Calculated properties

Q: What does HSE06 give for W_Ga near the a-SiO2/a-InGaZnO4 interface (0.3 Å into the amorphous InGaZnO4 from interface 1) (remark: one site in one model; shallow levels aren't counted)?
A: The thermodynamically stable charge state with EF at the valence band maximum of amorphous InGaZnO4 is 3 e and the stable charge state with the Fermi level at the conduction band minimum of a-InGaZnO4 is 1 e.